| formula | system | functional | remark | result |
|---|---|---|---|---|
| gaseous SnH2I2 | name: dihydridodiiodotin | binary-encounter-Bethe (BEB) theory on G0W0 levels//ωB97X-D3(BJ) | not checked against measurements | electron energy at the peak of the ionization cross section 52 eV |
| unsupported ultrathin film of rutile-phase SnO2 (P42/mnm) consisting of 10 cation planes parallel to (001) | 1 HF adsorbed on each surface per 23 Å² cell | LDA on r2SCAN+rVV10 geometries | not checked against measurements; sensitive to the arrangement of H | magnitude of the difference between its faces' vacuum levels 0.05 eV |
| fragmentation of surface-bound CH3C(CH2)N into CH3CN and CH2 adsorbates on Si-terminated CoSi2(111) after preadsorption of 5.4 × 10¹⁴ N atoms/cm² | supercell area of 1.12 nm² | RPBE//rev-vdW-DF2 | the layer has a lower arrangement that the search missed; the barrier may be too high, as the path starts above the reactants' lowest state; the surface itself rearranges; may include a further rebuilding of the surface; the layer is metastable | energy of the transition state less that on the clean surface, both relative to the gas 0.01 eV |
| initially clean monoclinic HfO2(-111) with 5.3 S per nm² substituted for O | recoil ejection of HfS3 from the surface, outward-normal kick to the whole HfS3 group incl. shared ligands, 3 Hf-O and 5 S-Hf bonds to the surface, Hf 1.44 Å below the highest atom, 1.31 nm² cell, 0 K | r2SCAN+rVV10 on r2SCAN geometries | not checked against measurements | frozen-atom removal energy (to take neutral HfS3 far away with every atom frozen) 18.15 eV |